DFT results

HSE06 + transition-state theory with a kT/h prefactor run on a Si dangling bond (backed by two O and one Si) near the interface of SiO2 on Si(001) (model 2), 0.9 Å into the amorphous SiO2 from interface 1, total charge +1, reaction: Si-H → bare Si + H in a nearby bond (remark: one path at one site in one model; this method missed its lab check) finished: log10 of the zero-point-corrected reverse rate per second (at 125 °C) = 6.8, log10 of the zero-point-corrected reverse rate per second (at 400 °C) = 9.5
r²SCAN+rVV10 + transition-state theory with a kT/h prefactor run on near-interface As dangling bond back-bonded to one Al, one Ga and one In in Al2O3/As-terminated In0.5Ga0.5As(001), 1.1 Å into the In0.5Ga0.5As from interface 1, the upper As-terminated (001) face of In0.5Ga0.5As against Al2O3, total charge 0, reaction: among the atoms of As• + HF, a step that breaks F-H and forms As-H (remark: one path at one site in one model; a more direct path may be much lower; not checked against measurements) finished: log10 of the zero-point-corrected reverse rate per second (at 125 °C) = 4.5, log10 of the zero-point-corrected reverse rate per second (at 400 °C) = 8.2
r²SCAN + transition-state theory with a kT/h prefactor run on regular network O atom close to the interface of amorphous HfO2 on amorphous In3GaZn2O8, 0.4 Å into the amorphous HfO2 from interface 1, total charge +1, reaction: O-H → H on another O, sought towards the channel's middle (remark: one path at one site in one model; not checked against measurements) finished: log10 of the zero-point-corrected reverse rate per second (at 125 °C) = 9.3, log10 of the zero-point-corrected reverse rate per second (at 400 °C) = 11.0
HSE06 + transition-state theory with a kT/h prefactor run on threefold-coordinated Si atom bonded to two N and one O, close to the Si4O5N2/Si(001) interface, 1.9 Å into the amorphous Si4O5N2 from interface 1, total charge +1, reaction: Si-H + H on an anion → bare Si + H2 (remark: one path at one site in one model; the bonds that change differ from those named; not checked against measurements) finished: log10 of the zero-point-corrected reverse rate per second (at 125 °C) = -1.7, log10 of the zero-point-corrected reverse rate per second (at 400 °C) = 4.5
r²SCAN + transition-state theory with a kT/h prefactor run on oxygen vacancy near the a-Al2O3/a-In3GaZn2O8 interface, 6.7 Å into the amorphous In3GaZn2O8 from interface 2, total charge 0, reaction: the O vacancy + H2 → 2 H on its cations (remark: one path at one site in one model; an end point may not be fully relaxed; more than one step, with one saddle converged; not checked against measurements) finished: log10 of the zero-point-corrected reverse rate per second (at 125 °C) = 4.4, log10 of the zero-point-corrected reverse rate per second (at 400 °C) = 8.1
r²SCAN + transition-state theory with a kT/h prefactor run on near-interface C dangling bond with three Si neighbours in SiO2 on the polar 4H-SiC surfaces, 0.8 Å into the 4H-SiC from interface 2, the C face, (000-1), of 4H-SiC against SiO2, total charge 0, reaction: C-F + H2O → C-OH + HF (remark: one path at one site in one model; an end point may not be fully relaxed; not checked against measurements) finished: log10 of the zero-point-corrected reverse rate per second (at 125 °C) = -36.0, log10 of the zero-point-corrected reverse rate per second (at 400 °C) = -15.8
r²SCAN + transition-state theory with a kT/h prefactor run on an N vacancy near the interface of pseudomorphic Al0.25Ga0.75N on GaN(0001), 1.0 Å into the Al0.25Ga0.75N from interface 1, the Ga face, (0001), of GaN against Al0.25Ga0.75N, total charge +2, reaction: H in the N vacancy → the vacancy + H on a nearby anion (remark: one path at one site in one model; the products have a lower arrangement; not checked against measurements) finished: log10 of the zero-point-corrected reverse rate per second (at 125 °C) = 5.4, log10 of the zero-point-corrected reverse rate per second (at 400 °C) = 8.7
r²SCAN+rVV10 + transition-state theory with a kT/h prefactor run on missing O atom near the interface of an Al2O3 film on GaN(0001), 2.7 Å into the amorphous Al2O3 from interface 1, the Ga face, (0001), of GaN against Al2O3, total charge 0, reaction: the O vacancy + H2 → 2 H on its cations (remark: one path at one site in one model; not checked against measurements) finished: log10 of the zero-point-corrected reverse rate per second (at 125 °C) = -8.3, log10 of the zero-point-corrected reverse rate per second (at 400 °C) = 0.6
HSE06 + transition-state theory with a kT/h prefactor run on regular hafnium-oxygen bond near the interface of amorphous HfO2 on amorphous Al2O3, 1.3 Å into the amorphous HfO2 from interface 1, total charge 0, reaction: Hf-O + H2 → Hf-H + H-O (remark: one path at one site in one model; the bonds that change differ from those named; not checked against measurements) finished: log10 of the zero-point-corrected reverse rate per second (at 125 °C) = 3.5, log10 of the zero-point-corrected reverse rate per second (at 400 °C) = 7.6
r²SCAN+rVV10 + transition-state theory with a kT/h prefactor run on an O vacancy near the interface of amorphous SiO2 on amorphous InGaZnO4 (model 2), 1.8 Å into the amorphous SiO2 from interface 1, total charge 0, reaction: Si-Si + a free H atom → Si• + H-Si, or a bridge of H (remark: one path at one site in one model; may include a change elsewhere in the stack; not checked against measurements) finished: log10 of the zero-point-corrected reverse rate per second (at 125 °C) = -17.9, log10 of the zero-point-corrected reverse rate per second (at 400 °C) = -5.1
HISS + transition-state theory with a kT/h prefactor run on dangling bond on a Ga atom back-bonded to two As and one O, near the interface between Al2O3 and GaAs(001) terminated by Ga, 0.8 Å into the GaAs from interface 1, the upper cation-terminated (001) face of GaAs against Al2O3, total charge 0, reaction: Ga• + H2O → Ga-OH + H (remark: one path at one site in one model; the released atom ends up bonded, not free; an end point may not be fully relaxed; more than one step, with one saddle converged; the products have a lower arrangement; not checked against measurements) finished: log10 of the zero-point-corrected reverse rate per second (at 125 °C) = 7.7, log10 of the zero-point-corrected reverse rate per second (at 400 °C) = 10.1
r²SCAN+rVV10 + transition-state theory with a kT/h prefactor run on •Si≡N3 defect near the interface of Si3N4 on polar-face Al0.25Ga0.75N, 5.1 Å into the amorphous Si3N4 from interface 2, the N face, (000-1), of Al0.25Ga0.75N against Si3N4, total charge 0, reaction: Si-H + H′2 → Si-H′ + HH′ (remark: one path at one site in one model; the products have a lower arrangement; not checked against measurements) finished: log10 of the zero-point-corrected reverse rate per second (at 125 °C) = 7.1, log10 of the zero-point-corrected reverse rate per second (at 400 °C) = 9.7
HSE06 + transition-state theory with a kT/h prefactor run on a regular O atom near the interface of amorphous HfO2 on amorphous InGa3Zn2O8, 3.4 Å into the amorphous HfO2 from interface 1, total charge +1, reaction: O-H → H on another O, sought towards the channel's middle (remark: one path at one site in one model; an end point may not be fully relaxed; may include a change elsewhere in the stack; the path dips below its end; not checked against measurements) finished: log10 of the zero-point-corrected reverse rate per second (at 125 °C) = 3.4, log10 of the zero-point-corrected reverse rate per second (at 400 °C) = 7.5
HISS + transition-state theory with a kT/h prefactor run on SiO2 on biaxially strained Si0.75Ge0.25(001) (in-plane lattice constant of Si), Si dangling bond (backed by two Si and one Ge, a model of the Pb1 centre) near the interface, 1.0 Å into the Si0.75Ge0.25 from interface 1, total charge 0, reaction: Si• + HF → Si-F + H (remark: one path at one site in one model; a route with other bond changes is lower; an end point may not be fully relaxed; more than one step, with one saddle converged; not checked against measurements) finished: log10 of the zero-point-corrected reverse rate per second (at 125 °C) = -6.1, log10 of the zero-point-corrected reverse rate per second (at 400 °C) = 1.9
HISS + transition-state theory with a kT/h prefactor run on an In dangling bond (backed by two As and one O) near the interface of HfO2 on In-terminated InAs(001), 0.3 Å into the InAs from interface 1, the upper cation-terminated (001) face of InAs against HfO2, total charge +1, reaction: In-H + H on an anion → bare In + H2 (remark: one path at one site in one model; the atom ends bonded to another, not bare; an end point may not be fully relaxed; not checked against measurements) finished: log10 of the zero-point-corrected reverse rate per second (at 125 °C) = 10.7, log10 of the zero-point-corrected reverse rate per second (at 400 °C) = 11.9
HISS + transition-state theory with a kT/h prefactor run on oxygen vacancy near the a-Al2O3/a-SiO2 interface, 2.6 Å into the amorphous Al2O3 from interface 1, total charge +1, reaction: H in the O vacancy → the vacancy + H on a nearby anion (remark: one path at one site in one model; the products have a lower arrangement; not checked against measurements) finished: log10 of the zero-point-corrected reverse rate per second (at 125 °C) = 6.6, log10 of the zero-point-corrected reverse rate per second (at 400 °C) = 9.4